{"formula": "amorphous InGaZnO4 (a-InGaZnO4)", "case": "Zn atom (bonded to 4 O; 2.99 Å from the defect) at an O vacancy (charge +2; the missing O was bonded to 1 In and 2 Ga; nearest metals In at 2.1 Å, Ga at 2.6 Å, Ga at 2.7 Å, Ga at 2.8 Å and Zn at 3.0 Å)", "xc": "LAK on r²SCAN geometries", "remark": "such values missed their lab check; a learned potential made the glass; includes a lasting rearrangement of the glass", "⁶⁷Zn quadrupole coupling C_Q (eQV_zz/h) [MHz]": 32.1}